Computed values

[DFT-r2SCAN] Re3Pb (P4mm): density of states N(E) averaged over approximately E_F ± 0.4 eV = 0.732 states/eV per atom
[r2SCAN+rVV10] MoReTe4 (Pmmn): density of states N(E) averaged over approximately E_F ± 0.4 eV = 0.353 states/eV per atom